* cubic Ba1 Pd1 Si1 (P2$_{1}$3): r²SCAN magnetic moment 0.0 μB/atom